| crystal | symmetry | method | remark | Mg4STe3–Hg4STe3 mixing energy (R3m endmembers as reference) [meV/atom] |
|---|---|---|---|---|
| MgHg7S2Te6 | #6 | HSE | doubtful: it includes the strain energy of another functional's geometry | -21.52 |
| Mg2Hg2STe3 | Pm | GGA-PBEsol | - | 10.77 |